| Crystal | Case | Theory | Remark | Result |
|---|---|---|---|---|
| Se-doped AlN (P63mc, 6.25% of N sites substituted, 3.0×10²¹ cm⁻³) | periodic array of neutral dopants, at the undoped r2SCAN lattice, no spin-orbit coupling | HSE06 on r2SCAN geometries | not checked against measurements; the structure may be peculiar to so small a cell | doping-induced valence band edge shift (aligned at the host cores) 0.074 eV; spectral weight retained by the valence band edge 87 %; selenium character of the valence band edge 13 %; difference in valence band edge energy between spin channels (minority minus majority) 0.027 eV |
| ZnSe (F-43m) with Br on 6.25% of the Se sites (1.4×10²¹ cm⁻³) | periodic array of neutral dopants, at the undoped r2SCAN lattice, no spin-orbit coupling | LAK on r2SCAN geometries | not checked against measurements | doping-induced valence band edge shift (aligned at the host cores) -0.113 eV; spectral weight retained by the valence band edge 95 %; bromine character of the valence band edge 1.6 %; ΔE_CBM (doped minus undoped, host cores aligned) -0.119 eV; Bloch character retained by the conduction band edge 99 %; Br character at the bottom of the conduction band 2.3 % |
| substitutionally Br-doped w-CdSe (P6₃mc), Br_Se at 2.78% site fraction of the Se sublattice, 4.9×10²⁰ cm⁻³ | periodic array of neutral dopants, at the undoped r2SCAN+rVV10 lattice, no spin-orbit coupling | DFT (r2SCAN) | not checked against measurements | doping-induced valence band edge shift (aligned at the host cores) -0.033 eV; spectral weight retained by the valence band edge 95 %; bromine character of the valence band edge 0.3 %; ΔE_CBM (doped minus undoped, host cores aligned) -0.051 eV; Bloch character retained by the conduction band edge 100 %; Br character at the bottom of the conduction band 0.7 % |
| Zn2SnO4 (P4122) doped to 3.1×10²¹ cm⁻³ with Si on the Zn sublattice (12.5% of sites) | periodic array of neutral dopants, site beside 4 O, at the undoped r2SCAN lattice, site symmetry 1, no spin-orbit coupling | TASK on r2SCAN geometries | not checked against measurements; the host is distorted throughout the cell | doping-induced valence band edge shift (aligned at the host cores) -0.047 eV; spectral weight retained by the valence band edge 60 %; silicon character of the valence band edge 0.1 % |
| α-Ga2O3 (R-3c) with Nb on 3.12% of the Ga sites (1.3×10²¹ cm⁻³) | periodic array of neutral dopants, at the undoped r2SCAN lattice, no spin-orbit coupling | TASK on r2SCAN geometries | not checked against measurements | doping-induced valence band edge shift (aligned at the host cores) -0.033 eV; spectral weight retained by the valence band edge 97 %; niobium character of the valence band edge 0.1 %; difference in valence band edge energy between spin channels (minority minus majority) 0.004 eV; ΔE_CBM (doped minus undoped, host cores aligned) 0.102 eV; Bloch character retained by the conduction band edge 96 % |
| fluorine-doped 2H-WS2 (P63/mmc) at a doping level of 3.7×10²⁰ atoms/cm³ (1% S-site substitution) | bulk layered crystal, periodic array of neutral dopants, at the undoped r2SCAN+rVV10 lattice, site symmetry m, no spin-orbit coupling | LAK on r2SCAN+rVV10 geometries | not checked against measurements; another form is close in energy, and other methods may prefer it | doping-induced valence band edge shift (aligned at the host cores) -0.005 eV; spectral weight retained by the valence band edge 98 %; fluorine character of the valence band edge 0.2 %; difference in valence band edge energy between spin channels (minority minus majority) 0.010 eV; ΔE_CBM (doped minus undoped, host cores aligned) -0.020 eV; Bloch character retained by the conduction band edge 57 % |
| crystalline InGaZnO4 (R3m) at a substitutional As doping level of 1.4×10²¹/cm³ (In-site fraction 11.1%) | crystal with Ga and Zn in separate layers, periodic array of neutral dopants, at the undoped r2SCAN lattice, site symmetry m, no spin-orbit coupling | DFT (r2SCAN) | not checked against measurements; another form is close in energy, and other methods may prefer it | doping-induced valence band edge shift (aligned at the host cores) 0.009 eV; spectral weight retained by the valence band edge 98 %; arsenic character of the valence band edge 0.0 % |
| rutile GeO2 (P42/mnm) with Zr on 2.08% of the Ge sites (7.5×10²⁰ cm⁻³) | periodic array of neutral dopants, at the undoped r2SCAN lattice, no spin-orbit coupling | LAK on r2SCAN geometries | not checked against measurements | doping-induced valence band edge shift (aligned at the host cores) -0.005 eV; spectral weight retained by the valence band edge 99 %; zirconium character of the valence band edge 0.0 %; ΔE_CBM (doped minus undoped, host cores aligned) 0.114 eV; Bloch character retained by the conduction band edge 96 %; Zr character at the bottom of the conduction band 0.2 % |
| Zn2SnO4 (P4122) doped to 1.5×10²¹ cm⁻³ with Ce on the Zn sublattice (6.25% of sites) | periodic array of neutral dopants, site beside 4 O, at the undoped r2SCAN lattice, site symmetry 2, no spin-orbit coupling | TASK on r2SCAN geometries | not checked against measurements | doping-induced valence band edge shift (aligned at the host cores) -0.073 eV; spectral weight retained by the valence band edge 94 %; cerium character of the valence band edge 0.2 %; difference in valence band edge energy between spin channels (minority minus majority) 0.000 eV; ΔE_CBM (doped minus undoped, host cores aligned) 0.037 eV; Bloch character retained by the conduction band edge 91 % |
| Sn-doped InAlP2 (P-4m2, 6.25% of In sites substituted, 6.8×10²⁰ cm⁻³) | ordered alloy, periodic array of neutral dopants, at the undoped r2SCAN lattice, no spin-orbit coupling | TASK on r2SCAN geometries | not checked against measurements; its carriers are neither clearly free nor bound | doping-induced valence band edge shift (aligned at the host cores) -0.027 eV; spectral weight retained by the valence band edge 99 %; tin character of the valence band edge 0.6 %; difference in valence band edge energy between spin channels (minority minus majority) 0.015 eV; ΔE_CBM (doped minus undoped, host cores aligned) -0.065 eV; Bloch character retained by the conduction band edge 98 % |
| crystalline InGaZnO4 (R3m) at a substitutional Lu doping level of 1.4×10²¹/cm³ (Zn-site fraction 11.1%) | crystal with Ga and Zn in separate layers, periodic array of neutral dopants, at the undoped r2SCAN lattice, no spin-orbit coupling | TASK on r2SCAN geometries | not checked against measurements | doping-induced valence band edge shift (aligned at the host cores) -0.184 eV; spectral weight retained by the valence band edge 80 %; lutetium character of the valence band edge 0.6 %; ΔE_CBM (doped minus undoped, host cores aligned) -0.044 eV; Bloch character retained by the conduction band edge 99 %; Lu character at the bottom of the conduction band 1.2 % |
| BAs (F-43m) with a substitutional silicon concentration of 1.1×10²¹ cm⁻³ (3.12% of the arsenic sublattice) | periodic array of neutral dopants, at the undoped r2SCAN lattice, no spin-orbit coupling | LAK on r2SCAN geometries | not checked against measurements | doping-induced valence band edge shift (aligned at the host cores) 0.121 eV; spectral weight retained by the valence band edge 98 %; silicon character of the valence band edge 2.6 %; ΔE_CBM (doped minus undoped, host cores aligned) 0.070 eV; Bloch character retained by the conduction band edge 99 %; Si character at the bottom of the conduction band 1.0 % |